Simulation summary

tetragonal Ni$_4$PdCo$_2$ [I4mm, tetragonal]
functional: MACE-MPA-0 (machine-learned potential)
formation energy from the elements: 0.0 eV atom⁻¹

tetragonal Al$_2$LuYO$_6$ [P4/mmm, tetragonal]
functional: PBEsol
formation energy from the elements: -3.2 eV atom⁻¹

Ge2SnSi3C6 [P1]
functional: PBEsol+D3(BJ)
remark: doubtful: it includes the strain energy of another functional's geometry
formation energy from the elements: 0.5 eV atom⁻¹

InGeSb [P63mc]
functional: MACE-MPA-0 (machine-learned potential)
formation energy from the elements: 0.1 eV atom⁻¹

trigonal BiIn$_4$ [P-3m1, trigonal]
functional: LDA
remark: doubtful: it includes the strain energy of another functional's geometry
formation energy from the elements: 0.0 eV atom⁻¹

rhombohedral Sn$_2$Ge$_3$ [R3m, rhombohedral]
functional: r²SCAN
formation energy from the elements: 0.0 eV atom⁻¹

monoclinic PtRuCa$_2$O$_6$ [C2/m, monoclinic]
functional: vdW-DF-cx
formation energy from the elements: -2.0 eV atom⁻¹

hexagonal Zr$_4$HgC$_2$Bi [P-6m2, hexagonal]
functional: HSE06
remark: doubtful: it includes the strain energy of another functional's geometry
formation energy from the elements: -0.8 eV atom⁻¹

Be2SnSiP4 [I-4]
functional: PET-OMAD-S (machine-learned potential)
formation energy from the elements: -0.3 eV atom⁻¹

rhombohedral CrAgTe$_2$ [R-3m, rhombohedral]
functional: PET-OMat-S (machine-learned potential)
formation energy from the elements: -0.1 eV atom⁻¹

monoclinic Sn$_7$Ge$_5$C$_2$ [Cm, monoclinic]
functional: PET-MAD-S 1.6 (machine-learned potential)
formation energy from the elements: 0.4 eV atom⁻¹

VW3S4Te4 [P3m1]
functional: rMS-RPBEl
remark: doubtful: it includes the strain energy of another functional's geometry
formation energy from the elements: -0.2 eV atom⁻¹

orthorhombic Sc$_4$CaSrO$_8$ [Amm2, orthorhombic]
functional: PBEsol
formation energy from the elements: -3.5 eV atom⁻¹

tetragonal AlPt$_3$Mn$_2$ [P4mm, tetragonal]
functional: mBEEF
remark: doubtful: it includes the strain energy of another functional's geometry
formation energy from the elements: -0.7 eV atom⁻¹

trigonal Ti$_3$S$_2$Te$_4$ [P3m1, trigonal]
functional: r2SCAN+D3(BJ)
formation energy from the elements: -1.1 eV atom⁻¹

1T-TiTe2 [P-3m1]
functional: RPA@r2SCAN
formation energy from the elements: -0.8 eV atom⁻¹
experiment: formation enthalpy -50.9 kcal/mol, or -0.736 eV/atom

trigonal Ta$_3$HfSi$_2$C$_6$ [P3m1, trigonal]
functional: LAK
remark: doubtful: it includes the strain energy of another functional's geometry
formation energy from the elements: -0.1 eV atom⁻¹

rhombohedral Hg$_3$ZnS$_4$ [R3m, rhombohedral]
functional: PBEsol
formation energy from the elements: -0.3 eV atom⁻¹

Zr3In2Ga [P4/mmm]
functional: PET-OMat-S (machine-learned potential)
formation energy from the elements: -0.4 eV atom⁻¹

monoclinic ScSeF [C2/m, monoclinic]
functional: PBEsol
remark: doubtful: it includes the strain energy of another functional's geometry
formation energy from the elements: -2.6 eV atom⁻¹

SnGe [P63mc]
functional: r²SCAN
formation energy from the elements: 0.0 eV atom⁻¹

MoGa [I41/amd]
functional: vdW-DF-C09
remark: doubtful: it includes the strain energy of another functional's geometry
formation energy from the elements: 0.2 eV atom⁻¹

tetragonal Mg$_3$Cr [I4/mmm, tetragonal]
functional: r2SCAN+rVV10
remark: doubtful: it includes the strain energy of another functional's geometry
formation energy from the elements: 0.2 eV atom⁻¹

LuFe2CoC [P4/mmm]
functional: rVV10
remark: doubtful: it includes the strain energy of another functional's geometry
formation energy from the elements: -0.1 eV atom⁻¹

Hf2Zr2Al3 [P6/mmm]
functional: r²SCAN
formation energy from the elements: -0.5 eV atom⁻¹

rhombohedral Pb$_7$Se$_3$Te$_4$ [R3m, rhombohedral]
functional: r²SCAN
formation energy from the elements: -0.6 eV atom⁻¹

trigonal Cu$_2$CaAsSb [P3m1, trigonal]
functional: optPBE-vdW
formation energy from the elements: -0.4 eV atom⁻¹

CdSnGePAs [P1]
functional: PET-MAD-S 1.6 (machine-learned potential)
formation energy from the elements: -0.1 eV atom⁻¹

Co2O [Pnnm]
functional: RPA@PBEsol
remark: doubtful: it includes the strain energy of another functional's geometry
formation energy from the elements: -0.3 eV atom⁻¹

ZrV2Te4 [Cm]
functional: PBEsol
formation energy from the elements: -0.5 eV atom⁻¹

tetragonal MoWNbTa [P4$_2$22, tetragonal]
functional: HSE06
remark: doubtful: it includes the strain energy of another functional's geometry
formation energy from the elements: -0.1 eV atom⁻¹

rhombohedral VS$_2$H [R3m, rhombohedral]
functional: RPA@r2SCAN
formation energy from the elements: -0.7 eV atom⁻¹